With r²SCAN+rVV10, we obtain for a surface Al atom (bonded to 3 N and 2 F; 1.7 Å below the adsorbate-free surface's top heavy atom) beside reacted SiCl4 (split into Cl3Si (on F) and Cl (on Al)) on AlN(0001), with three F for every four top Al atoms (coverage 1.00 per nm²) (remark: the slab has an unscreened polarization field; other products may be lower) a smallest bonded Al–N distance of 1.88 angstrom, a largest bonded Al–N distance of 1.95 angstrom, a smallest bonded Al–F distance of 1.88 angstrom and a largest bonded Al–F distance of 2.16 angstrom.